Calculated properties

the Au-Ni-Pd-Sn compound AuNiPdSn (P3m1, no. 156) (+2.4% (11$\bar{2}$0) biaxial strain) was studied in DFT-PBEsol, where its volume equals 17.7 Å³/atom.
Within DFT-PBE, LiNbO3-type TiFeO$_3$ (uniaxial strain ∥ [0001]: +2.4%, transverse dimensions constant) is found to have a mean distance to the nearest neighbour of 1.944 Å, a shortest distance from Fe to its first shell of neighbours of 2.074 Å and a longest distance from Fe to its first shell of neighbours of 2.135 Å.
the La-Sc-Tl compound La$_2$ScTl$_9$ (P$\bar{3}$m1, no. 164) was studied in DFT-r2SCAN, where its density of states within about 0.4 eV of the Fermi level equals 0.475 states/eV per atom.
Within DFT-PBEsol, hafnium zirconium oxide (HfZr$_3$O$_8$) (P$\bar{4}$m2, no. 115) (uniaxial strain ∥ [110]: +2%, transverse dimensions constant) is found to have a calculated band gap of 3.87 eV.
sodium lanthanum iron oxide (NaLa$_2$FeO$_6$) (R$\bar{3}$, no. 148) was studied in DFT-PBEsol, where its largest spin moment on one atom equals 2.311 μB.
Within LAK, lead germanide (PbGe$_3$) (P$\bar{6}$m2, no. 187) (remark: doubtful: it includes the strain energy of another functional's geometry) is found to have a formation energy of 0.19 eV/atom.
Within DFT-PBE, Al5 As2 P3 (I$\bar{4}$m2, no. 119) is found to have a volume of 21.9 Å³/atom.
Within HSE06@PBE, a sheet of Ga2TeSe is found to have a calculated band gap of 1.99 eV.